Simulation summary

1. MnRb₄S₄ [P4₂/nmc, no. 137]: r2SCAN+rVV10 plasma frequency 0.26 eV, square root of the mean-square Fermi velocity 0.96 ×10⁵ m/s, ρ_0 × λ 754 ×10⁻¹⁶ Ω m², min. plasma freq. 0.13 eV, maximum plasma frequency 0.30 eV, ρλ product along the best axis 565 ×10⁻¹⁶ Ω m²
2. LaMg2Au4Zn [R-3m]: r2SCAN meta-GGA plasma frequency 5.09 eV, square root of the mean-square Fermi velocity 6.44 ×10⁵ m/s, ρ_0 × λ 13.6 ×10⁻¹⁶ Ω m², min. plasma freq. 3.73 eV, maximum plasma frequency 5.65 eV, ρλ product along the best axis 11.3 ×10⁻¹⁶ Ω m²
3. In₃Au₂PtY₂Gd [Amm2, no. 38]: r2SCAN meta-GGA plasma frequency 3.10 eV, square root of the mean-square Fermi velocity 4.31 ×10⁵ m/s, ρ_0 × λ 23.9 ×10⁻¹⁶ Ω m², min. plasma freq. 2.39 eV, maximum plasma frequency 4.18 eV, ρλ product along the best axis 13.4 ×10⁻¹⁶ Ω m²
4. Zn₅PdRh₂Mg₂ [P4/mbm, no. 127]: r2SCAN meta-GGA plasma frequency 4.05 eV, square root of the mean-square Fermi velocity 5.13 ×10⁵ m/s, ρ_0 × λ 16.9 ×10⁻¹⁶ Ω m², min. plasma freq. 3.64 eV, maximum plasma frequency 4.76 eV, ρλ product along the best axis 13.5 ×10⁻¹⁶ Ω m²
5. B33 titanium nickelide [Cmcm, no. 63]: r2SCAN meta-GGA plasma frequency 2.94 eV, square root of the mean-square Fermi velocity 3.54 ×10⁵ m/s, ρ_0 × λ 21.4 ×10⁻¹⁶ Ω m², min. plasma freq. 2.54 eV, maximum plasma frequency 3.25 eV, ρλ product along the best axis 18.2 ×10⁻¹⁶ Ω m²
6. Al₃Cu₂Ni₃ [P1̄, no. 2]: r2SCAN meta-GGA plasma frequency 4.26 eV, square root of the mean-square Fermi velocity 4.53 ×10⁵ m/s, ρ_0 × λ 13.0 ×10⁻¹⁶ Ω m², min. plasma freq. 3.85 eV, maximum plasma frequency 4.60 eV, ρλ product along the best axis 11.6 ×10⁻¹⁶ Ω m²
7. Sn₂Sc₆Si [P6̄2m, no. 189]: r2SCAN meta-GGA plasma frequency 1.64 eV, square root of the mean-square Fermi velocity 2.26 ×10⁵ m/s, ρ_0 × λ 45.5 ×10⁻¹⁶ Ω m², min. plasma freq. 1.16 eV, maximum plasma frequency 2.32 eV, ρλ product along the best axis 22.4 ×10⁻¹⁶ Ω m²
8. Bi₆In₈Ca [R3̄, no. 148]: r2SCAN+rVV10 plasma frequency 3.13 eV, square root of the mean-square Fermi velocity 5.45 ×10⁵ m/s, ρ_0 × λ 29.0 ×10⁻¹⁶ Ω m², min. plasma freq. 2.49 eV, maximum plasma frequency 3.40 eV, ρλ product along the best axis 25.3 ×10⁻¹⁶ Ω m²
9. FeCeH₅ [Immm, no. 71]: r2SCAN meta-GGA plasma frequency 2.27 eV, square root of the mean-square Fermi velocity 1.84 ×10⁵ m/s, ρ_0 × λ 33.6 ×10⁻¹⁶ Ω m², min. plasma freq. 0.26 eV, maximum plasma frequency 3.91 eV, ρλ product along the best axis 11.4 ×10⁻¹⁶ Ω m²
10. SrMgCu [C2/m]: r2SCAN meta-GGA plasma frequency 4.05 eV, square root of the mean-square Fermi velocity 5.15 ×10⁵ m/s, ρ_0 × λ 17.1 ×10⁻¹⁶ Ω m², min. plasma freq. 3.14 eV, maximum plasma frequency 4.70 eV, ρλ product along the best axis 13.2 ×10⁻¹⁶ Ω m²
11. WTi₂Si₂ [P4/mbm, no. 127]: r2SCAN meta-GGA plasma frequency 2.80 eV, square root of the mean-square Fermi velocity 3.80 ×10⁵ m/s, ρ_0 × λ 24.9 ×10⁻¹⁶ Ω m², min. plasma freq. 2.76 eV, maximum plasma frequency 2.81 eV, ρλ product along the best axis 24.1 ×10⁻¹⁶ Ω m²
12. Rh₃Sb₂Te₂ [P2₁/c, no. 14]: r2SCAN meta-GGA plasma frequency 2.34 eV, square root of the mean-square Fermi velocity 3.33 ×10⁵ m/s, ρ_0 × λ 32.4 ×10⁻¹⁶ Ω m², min. plasma freq. 1.78 eV, maximum plasma frequency 2.79 eV, ρλ product along the best axis 23.0 ×10⁻¹⁶ Ω m²